Computed values

- GaSiS3 in P-31m: r2SCAN+rVV10 and r2SCAN strongest infrared line 528 cm-1, strongest infrared line's intensity 974 km/mol, total infrared intensity 2105 km/mol, highest polar longitudinal frequency 560 cm-1
- O-form P₂O₅: DFT-r2SCAN strongest infrared line 904 cm-1, strongest infrared line's intensity 1279 km/mol, total infrared intensity 5316 km/mol, highest polar longitudinal frequency 1410 cm-1
- Ba5Re3O15Cl in P63cm: DFT-r2SCAN strongest infrared line 700 cm-1, strongest infrared line's intensity 5224 km/mol, total infrared intensity 14387 km/mol, highest polar longitudinal frequency 942 cm-1
- MgHg₃S₄ in P4̄3m: r2SCAN+rVV10 and r2SCAN strongest infrared line 218 cm-1, strongest infrared line's intensity 1476 km/mol, total infrared intensity 3033 km/mol, highest polar longitudinal frequency 357 cm-1
- BaSiP₂ in I4̄2d: r2SCAN+rVV10 and r2SCAN strongest infrared line 467 cm-1, strongest infrared line's intensity 1091 km/mol, total infrared intensity 2170 km/mol, highest polar longitudinal frequency 503 cm-1
- RbPd₂F₅ in Imma: r2SCAN and HSE06 strongest infrared line 508 cm-1, strongest infrared line's intensity 486 km/mol, total infrared intensity 1551 km/mol, highest polar longitudinal frequency 574 cm-1
- ZnIn₂Se₂S₂ in C2: r2SCAN+rVV10 and r2SCAN strongest infrared line 287 cm-1, strongest infrared line's intensity 397 km/mol, total infrared intensity 1702 km/mol, highest polar longitudinal frequency 333 cm-1
- Mn2SnSe4 in Pnma: r2SCAN+rVV10 and PBEsol+U strongest infrared line 150 cm-1, strongest infrared line's intensity 293 km/mol, total infrared intensity 1652 km/mol, highest polar longitudinal frequency 269 cm-1
- Ag₃NbTe₂Se₂ in Cmm2: r2SCAN+rVV10 and r2SCAN strongest infrared line 284 cm-1, strongest infrared line's intensity 74.5 km/mol, total infrared intensity 212 km/mol, highest polar longitudinal frequency 288 cm-1
- Zn₂V₃O₈ in C2/m: r2SCAN+U and HSE06 strongest infrared line 294 cm-1, strongest infrared line's intensity 3521 km/mol, total infrared intensity 16198 km/mol, highest polar longitudinal frequency 825 cm-1
- MgNiGeO₄ in Imma: r2SCAN+U and HSE06 strongest infrared line 654 cm-1, strongest infrared line's intensity 673 km/mol, total infrared intensity 4146 km/mol, highest polar longitudinal frequency 797 cm-1
- BaTm2ZnO5 in Pnma: DFT-r2SCAN strongest infrared line 282 cm-1, strongest infrared line's intensity 1145 km/mol, total infrared intensity 6447 km/mol, highest polar longitudinal frequency 616 cm-1
- NaTbO₂ in I4₁/amd: DFT-r2SCAN strongest infrared line 310 cm-1, strongest infrared line's intensity 1490 km/mol, total infrared intensity 2705 km/mol, highest polar longitudinal frequency 577 cm-1
- Bi₂Mo₃O₁₂ in C2/c: DFT-r2SCAN strongest infrared line 571 cm-1, strongest infrared line's intensity 5042 km/mol, total infrared intensity 20763 km/mol, highest polar longitudinal frequency 964 cm-1
- LaMn2O5 in Pbam: r2SCAN+U and HSE06 strongest infrared line 454 cm-1, strongest infrared line's intensity 2264 km/mol, total infrared intensity 7333 km/mol, highest polar longitudinal frequency 706 cm-1
- uklonskovite (NaMg(SO₄)F·2H₂O): DFT-r2SCAN strongest infrared line 3603 cm-1, strongest infrared line's intensity 1538 km/mol, total infrared intensity 9464 km/mol, highest polar longitudinal frequency 3639 cm-1